Simulation summary

1. cubic SrLaAgGe (space group F-43m, #216): DFT-HSE06 G_Hill 26.52 GPa, Hill-averaged Young's modulus 67.22 GPa, single-crystal elastic constant C11 84.70 GPa, single-crystal elastic constant C12 29.88 GPa, single-crystal elastic constant C44 25.94 GPa, polycrystalline Poisson's ratio ν (Hill average) 0.267